| Crystal | Case | Method | Remark | Result |
|---|---|---|---|---|
| ionization of aqueous C₃H₇NO₂ to C₃H₆NO₂⁻ and H⁺ | ligand, in any protonation state: L-alaninate | PBE0-D3(BJ)/SMD//B3LYP-D4 with no outer waters and a literature proton hydration energy | the same calculation in ωB97M-V/SMD missed its lab check; the method's mean absolute error on like measurements is 3.8 log units | ionisation constant pKa at 25 °C 12.5 |
| acid ionization C₁₀H₁₇N₂O₈⁺(aq) ⇌ H⁺(aq) + C₁₀H₁₆N₂O₈(aq) | ligand, in any protonation state: ethylenediaminetetraacetate | ωB97M-V/C-PCM//B3LYP-D4 with no outer waters and a literature proton hydration energy | the same calculation in ωB97M-V/SMD missed its lab check | ionisation constant pKa at 25 °C -0.8 |
| reaction [In(C₂H₄NO₂)(H₂O)₄]²⁺ ⇌ [In(C₂H₄NO₂)(OH)(H₂O)₃]⁺ + H⁺ in aqueous solution | ligand, in any protonation state: glycinate | ωB97M-V/SMD//B3LYP-D4 with 12 explicit outer waters plus a DLPNO-CCSD(T) correction found without them | the same calculation in ωB97M-V/SMD missed its lab check; the method's mean absolute error on like measurements is 1.9 log units | ionisation constant pKa at 25 °C 3.7 |
| aqueous deprotonation with ligand loss [ZnF(H₂O)₅]⁺ → [ZnF(OH)(H₂O)₃] + H₂O + H⁺ | - | ωB97M-V/SMD//B3LYP-D4 with no outer waters and a literature proton hydration energy | this method missed its lab check; the method's mean absolute error on like measurements is 4.1 log units | ionisation constant pKa at 25 °C 7.6; standard-state reaction Gibbs free energy (25 °C) 43.1 kJ mol⁻¹ |
| reaction [Mo(OH)(H₂O)₅]²⁺ ⇌ [Mo(OH)₂(H₂O)₄]⁺ + H⁺ in aqueous solution | - | r2SCAN-D4/SMD//B3LYP-D4 with no outer waters and a literature proton hydration energy | the same calculation in ωB97M-V/SMD missed its lab check; the method's mean absolute error on like measurements is 4.0 log units | ionisation constant pKa at 25 °C 2.3 |
| VO(C₂H₅NO₂)(OH)₂(H₂O)₂+ = VO₂(C₂H₄NO₂)(H₂O) + 2 H₂O + H+ (aqueous) | ligand, in any protonation state: glycinate | LC-ωPBE-D3(BJ)/SMD//B3LYP-D4 with no outer waters and a literature proton hydration energy | the same calculation in ωB97M-V/SMD missed its lab check; the method's mean absolute error on like measurements is 4.1 log units | ionisation constant pKa at 25 °C -5.2 |
| aqueous-phase deprotonation step [Ga(C₂H₆O₇P₂)(OH)(H₂O)₃] → [Ga(C₂H₅O₇P₂)(OH)(H₂O)₂]⁻ + H₂O + H⁺ | ligand, in any protonation state: 1-hydroxyethane-1,1-diphosphonate | PBE0-D3(BJ)/SMD//B3LYP-D4 with no outer waters and a literature proton hydration energy | the same calculation in ωB97M-V/SMD missed its lab check; the method's mean absolute error on like measurements is 4.1 log units | ionisation constant pKa at 25 °C 2.1 |
| aqueous deprotonation with ligand loss [Ce(C₂O₄)(H₂O)₆]⁺ → [Ce(C₂O₄)(OH)(H₂O)₄] + H₂O + H⁺ | ligand, in any protonation state: oxalate | ωB97M-V/C-PCM//B3LYP-D4 with no outer waters and a literature proton hydration energy | the same calculation in ωB97M-V/SMD missed its lab check; a structure keeps a stray imaginary mode | ionisation constant pKa at 25 °C 5.9 |
| the aqueous equilibrium [Cr(NH3)3(H2O)3]³⁺ ⇌ [Cr(NH3)3(OH)(H2O)2]²⁺ + H⁺ | - | ωB97M-V/C-PCM//B3LYP-D4 with no outer waters and a literature proton hydration energy | the same calculation in ωB97M-V/SMD missed its lab check | ionisation constant pKa at 25 °C -7.2 |
| H⁺ dissociation from aqueous [Ta(O₂)(OH)₄(H₂O)]⁻ to form [Ta(O₂)(OH)₅]²⁻ | ligand, in any protonation state: peroxide | ωB97M-V/SMD//B3LYP-D4 with 12 explicit outer waters plus a DLPNO-CCSD(T) correction found without them | the same calculation in ωB97M-V/SMD missed its lab check; the method's mean absolute error on like measurements is 1.9 log units | ionisation constant pKa at 25 °C 6.6 |
| aqueous-phase deprotonation [Ce(H₂O)₈]³⁺ → [Ce(OH)(H₂O)₇]²⁺ + H⁺ | - | r2SCAN-D4/SMD//B3LYP-D4 with no outer waters and a literature proton hydration energy | the same calculation in ωB97M-V/SMD missed its lab check; the method's mean absolute error on like measurements is 4.0 log units; Ce's f orbital was held fixed, which can move it by several kJ/mol | ionisation constant pKa at 25 °C 7.4 |
| aqueous-phase deprotonation [Ru(NH₃)₄(H₂O)₂]³⁺ → [Ru(NH₃)₄(OH)(H₂O)]²⁺ + H⁺ | - | PBE0-D3(BJ)/SMD//B3LYP-D4 with 12 explicit outer waters | the same calculation in ωB97M-V/SMD missed its lab check; the method's mean absolute error on like measurements is 2.2 log units | ionisation constant pKa at 25 °C 2.3 |
| the aqueous equilibrium [Co(SO4)(H2O)5] ⇌ [Co(SO4)(OH)(H2O)4]⁻ + H⁺ | ligand, in any protonation state: sulfate | PBE0-D3(BJ)/SMD//B3LYP-D4 with 12 explicit outer waters | the same calculation in ωB97M-V/SMD missed its lab check; the method's mean absolute error on like measurements is 2.2 log units | ionisation constant pKa at 25 °C 7.8 |
| reaction [Pt(H₂O)₄]²⁺ ⇌ [Pt(OH)(H₂O)₃]⁺ + H⁺ in aqueous solution | - | ωB97M-V/SMD//B3LYP-D4 with no outer waters and a literature proton hydration energy | this method missed its lab check; the method's mean absolute error on like measurements is 4.1 log units | ionisation constant pKa at 25 °C -2.8; standard-state reaction Gibbs free energy (25 °C) -15.9 kJ mol⁻¹ |
| ionization of aqueous C₆H₆O₃ to C₆H₅O₃⁻ and H⁺ | ligand, in any protonation state: maltolate | PBE0-D3(BJ)/SMD//B3LYP-D4 with 12 explicit outer waters | the method's mean absolute error on like measurements is 1.6 log units | ionisation constant pKa at 25 °C 6.0 |
| aqueous equilibrium [In(C6H5N3)(H2O)5]³⁺ + H2O ⇌ [In(C6H4N3)(H2O)6]²⁺ + H⁺ | ligand, in any protonation state: benzotriazole | ωB97M-V/SMD//B3LYP-D4 with no outer waters and a literature proton hydration energy | this method missed its lab check; the method's mean absolute error on like measurements is 4.1 log units | ionisation constant pKa at 25 °C 1.9; standard-state reaction Gibbs free energy (25 °C) 10.8 kJ mol⁻¹ |
| aqueous-phase deprotonation step [Y(OH)₃(H₂O)₄] → [Y(OH)₄(H₂O)₂]⁻ + H₂O + H⁺ | - | DLPNO-CCSD(T)/CBS//B3LYP-D4 plus ωB97M-V/SMD solvation with no outer waters and a literature proton hydration energy | the same calculation in ωB97M-V/SMD missed its lab check; the method's mean absolute error on like measurements is 4.4 log units | ionisation constant pKa at 25 °C 13.5 |
| protolysis of HS₂O₃⁻ in water (HS₂O₃⁻ ⇌ S₂O₃²⁻ + H⁺) | ligand, in any protonation state: thiosulfate | ωB97M-V/C-PCM//B3LYP-D4 with no outer waters and a literature proton hydration energy | the same calculation in ωB97M-V/SMD missed its lab check | ionisation constant pKa at 25 °C 7.1 |
| H⁺ dissociation from aqueous [RuO₃(OH)(H₂O)]⁻ to form [RuO₃(OH)₂]²⁻ | - | ωB97M-V/SMD//B3LYP-D4 with no outer waters and a literature proton hydration energy | this method missed its lab check; the method's mean absolute error on like measurements is 4.1 log units | ionisation constant pKa at 25 °C 10.3; standard-state reaction Gibbs free energy (25 °C) 58.6 kJ mol⁻¹ |
| reaction [Co(C₃H₄N₂)(H₂O)₅]²⁺ ⇌ [Co(C₃H₄N₂)(OH)(H₂O)₄]⁺ + H⁺ in aqueous solution | ligand, in any protonation state: imidazole | ωB97M-V/SMD//B3LYP-D4 with no outer waters and a literature proton hydration energy | this method missed its lab check; the method's mean absolute error on like measurements is 4.1 log units | ionisation constant pKa at 25 °C 9.4; standard-state reaction Gibbs free energy (25 °C) 53.7 kJ mol⁻¹ |
| reaction [Cu(NH₃)(H₂O)₄]²⁺ ⇌ [Cu(NH₃)(OH)(H₂O)₃]⁺ + H⁺ in aqueous solution | - | PBE0-D3(BJ)/SMD//B3LYP-D4 with 12 explicit outer waters | the same calculation in ωB97M-V/SMD missed its lab check; the method's mean absolute error on like measurements is 2.2 log units; a structure keeps a stray imaginary mode | ionisation constant pKa at 25 °C 5.0 |
| acid ionization C₅H₁₀NO₂⁺(aq) ⇌ H⁺(aq) + C₅H₉NO₂(aq) | ligand, in any protonation state: L-prolinate | ωB97M-V/C-PCM//B3LYP-D4 with no outer waters and a literature proton hydration energy | the same calculation in ωB97M-V/SMD missed its lab check | ionisation constant pKa at 25 °C 1.0 |
| dissociation of [Cd(H₂PO₄)(H₂O)₅]⁺ into [Cd(HPO₄)(H₂O)₅] and H⁺ in aqueous solution | ligand, in any protonation state: phosphate | r2SCAN-D4/SMD//B3LYP-D4 with no outer waters and a literature proton hydration energy | the same calculation in ωB97M-V/SMD missed its lab check; the method's mean absolute error on like measurements is 4.0 log units | ionisation constant pKa at 25 °C 6.3 |
| H⁺ dissociation from aqueous [SeO₃(OH)]⁻ to form [SeO₄]²⁻ | - | DLPNO-CCSD(T)/CBS//B3LYP-D4 plus ωB97M-V/SMD solvation with no outer waters and a literature proton hydration energy | the same calculation in ωB97M-V/SMD missed its lab check; the method's mean absolute error on like measurements is 4.4 log units | ionisation constant pKa at 25 °C 6.4 |